With r2SCAN+rVV10 with HSE06 band edges, we obtain for the tungsten (110) (Im-3m)/calcium cyanamide (01-12) (R-3m) interface (remark: this method failed a lab check: a barrier's change between two metals on one substrate) a barrier height ΦBn of 1.72 eV and a barrier height ΦBp of 3.14 eV.
With r2SCAN+rVV10 with HSE06 band edges, we obtain for the holmium monotelluride (100) (Fm-3m)/AlGaAs2 (100) (P-4m2) [zincblende (110)] interface (remark: this method failed a lab check: a barrier's change between two metals on one substrate; 4f levels left out) a barrier height ΦBn of 0.928 eV and a barrier height ΦBp of 0.822 eV.
Calculations on the LaMg2 (100) (Fd-3m)/gallium phosphide (100) (F-43m) interface with r2SCAN+rVV10 with HSE06 band edges (remark: this method failed a lab check: a barrier's change between two metals on one substrate) yield a barrier height ΦBn of 1.16 eV and a barrier height ΦBp of 1.05 eV.
Calculations on Fm-3m TaC(100) on F-43m GaAs(110) with r2SCAN+rVV10 with HSE06 band edges (remark: this method failed a lab check: a barrier's change between two metals on one substrate) yield a barrier height ΦBn of 0.928 eV and a barrier height ΦBp of 0.378 eV.
With r2SCAN+rVV10 with HSE06 band edges, we obtain for the titanium disilicide (111) (Fddd)/germanium selenide (100) (Pnma) interface (remark: this method failed a lab check: a barrier's change between two metals on one substrate) a barrier height ΦBn of 0.904 eV and a barrier height ΦBp of 0.428 eV.
With r2SCAN+rVV10 with HSE06 band edges, we obtain for the Ti3B4 (001) (Immm)/aluminum phosphide (110) (F-43m) interface (remark: this method failed a lab check: a barrier's change between two metals on one substrate) a barrier height ΦBn of 0.737 eV and a barrier height ΦBp of 1.53 eV.
With r2SCAN+rVV10 with HSE06 band edges, we obtain for the molybdenum monoboride (001) (I41/amd)/barium metasilicate (001) (P212121) interface (remark: this method failed a lab check: a barrier's change between two metals on one substrate) a barrier height ΦBn of 2.17 eV and a barrier height ΦBp of 4.29 eV.
Calculations on the tungsten disilicide (110) (I4/mmm)/thorium dioxide (111) (Fm-3m) interface with r2SCAN+rVV10 with HSE06 band edges (remark: this method failed a lab check: a barrier's change between two metals on one substrate) yield a barrier height ΦBn of 2.32 eV and a barrier height ΦBp of 3.72 eV.